DFT results

According to SOGGA, infinite-layer CaCuO₂ has a density of states within about 0.2 eV of the Fermi level of 0.176 states/eV per atom and a mean Fermi velocity of 6.680 10⁵ m/s.